Calculations on the initial uptake of bis(cyclopentadienyl)ruthenium with no inhibitor on bare TiC(100) versus amorphous SiO2 with 4.1 OH per nm² (precursor at 10 Pa) with transition-state theory on optB88-vdW//r2SCAN+rVV10 (no better than guessing on published processes) (remark: r2SCAN+rVV10 missed its lab check on sticking probabilities; first steps on ideal surfaces, not a film's selectivity; one patch of a glass that a learned potential made; the slab has a lower form; this approach missed its lab check on selectivity) yield a log₁₀(r(TiC(100))/r(SiO$_{2}$)), T = 150 °C of 7.7 and a log₁₀(r(TiC(100))/r(SiO$_{2}$)), T = 250 °C of 5.4.